First-principles data

According to r²SCAN, VFe₆Si [P4/mmm, #123] has an interband ε2 (3 eV) of 18 and an interband ε2 (5 eV) of 8.8.
At the r²SCAN level, CaZr₃Rh₄ [R3̄m, #166] shows an interband ε2 (3 eV) of 12 and an interband ε2 (5 eV) of 11.
At the r²SCAN level, La2Ni4ZnSi3 [P-4m2] shows an interband ε2 (3 eV) of 11 and an interband ε2 (5 eV) of 9.5.
According to r²SCAN, Ni5Cu2Zn [I4/mmm] has an interband ε2 (0.5 eV) of 95, an interband ε2 (0.75 eV) of 67, an interband ε2 (1 eV) of 51, an interband ε2 (1.25 eV) of 36, an interband ε2 (1.5 eV) of 26 and an interband ε2 (2 eV) of 19.